Calculated properties

DFT (PBEsol) predicts that Pb2SnSTe2 [P-3m1] has a C44 of 47.91 GPa, a ν_VRH of 0.254, an isotropic aggregate V_P of 3.423 km/s, a transverse wave speed c_T in a polycrystalline solid of 1.967 km/s and a θ_D from the mean sound velocity of 209.4 K.